With LAK on r2SCAN geometries, we obtain for an In atom (with a share of the trapped electrons; neighbours O at 2.12, 2.19, 2.27, 2.34 and 2.37 Å; nearest metal Ga at 2.76 Å; 2.04 Å from the defect) at an O vacancy (charge 0; the missing O was bonded to 2 In and 1 Ga; nearest metals Ga at 1.1 Å, In at 2.0 Å, In at 3.0 Å, Zn at 3.2 Å and In at 3.6 Å) in melt-quenched amorphous InGaZnO4 (quench rate 270 K/ps) (remark: such values missed their lab check, which had only other elements; a learned potential made the glass; includes a lasting rearrangement of the glass) a ¹¹⁵In nuclear quadrupole coupling constant (C_Q) of 280 MHz and a η_Q of 0.42.